Calculated properties

trigonal O15 Pb5 Ta4 (P-3m1, #164) / HSE06 hybrid DFT / calculated least direct gap: 4.07 eV / calculated band gap with spin-orbit coupling: 3.88 eV / density: 10.22 g/cm³ / energy above competing phases: 57 meV/atom
cubic Al6 P1 Si1 (Fm-3m, #225) / r2SCAN meta-GGA / volume: 15.5 Å³ per atom
SrZnSb2 (Pnma) / r²SCAN+rVV10 / density: 5.96 g/cm³ / energy above competing phases: -13 meV/atom / cohesive energy: 3.00 eV/atom / states at Fermi level: 0.05 per eV per atom
cubic H2 Tc1 (Fm-3m, #225) / r2SCAN meta-GGA / density: 8.24 g/cm³ / cohesive energy: 3.48 eV/atom / states at Fermi level: 0.443 per eV per atom
cubic Hf1 O1 S1 (P213, #198) / r2SCAN meta-GGA / electron effective mass: 1.26 electron masses
trigonal As1 Ca1 P1 Zn2 (P3m1, #156) / r2SCAN meta-GGA / electronic permittivity by r2SCAN: 10.20
cubic As1 Ir1 Se1 (P213, #198) / r²SCAN+rVV10 / density: 10.89 g/cm³ / energy above competing phases: 8 meV/atom / cohesive energy: 5.07 eV/atom; vs experimental value: As1 Ir1 Se1 (pyrite-type derivative): density = 10.97 g/cm³ (298 K, X-ray density)
orthorhombic Ba1 Cd5 Zn2 (Immm, #71) / r²SCAN, from the optical spectrum / plasma energy of the free electrons: 5.32 eV